{"compound": "ordered Sn₀.₂₅Si₀.₇₅O₂", "space_group": "C2", "method": "SevenNet-0 (machine-learned potential)", "volume [Å³/atom]": 16.5}